{"formula": "AgK2Sb", "sg": "Cmcm, No. 63", "case": "Sb-site C, in the growth limit that most favours this defect", "xc": "r2SCAN+rVV10 with HSE06 band edges", "formation energy with Fermi level at valence band top (charge +2) [eV]": 4.00, "formation energy with Fermi level at valence band top (charge +1) [eV]": 3.68, "formation energy with Fermi level at valence band top (charge 0) [eV]": 4.16, "formation energy with Fermi level at valence band top (charge -1) [eV]": 5.51}
{"formula": "LaGeBO5", "sg": "P31", "case": "O vacancy, site 3a at 0.01 0.06 0.11", "xc": "r2SCAN with HSE06 band edges", "remark": "further charges may be stable", "transition level above valence band (+2/0) [eV]": 4.12, "transition level below conduction band (+2/0) [eV]": 1.97}
{"formula": "CuTaS3", "sg": "Pnma", "case": "(102) surface, ending in Cu over S, S, S, Ta, Ta, S and Cu", "xc": "DFT-r2SCAN", "empty surface states below conduction bottom [eV]": 0.48, "tensile surface stress averaged over directions [N/m]": 0.2}
{"formula": "ordered TiGe0.5Si1.5", "sg": "Pmmn, No. 59", "case": "(100) face, Ti2GeSi3 termination above Ti2GeSi3", "xc": "DFT-r2SCAN", "work function [eV]": 4.44}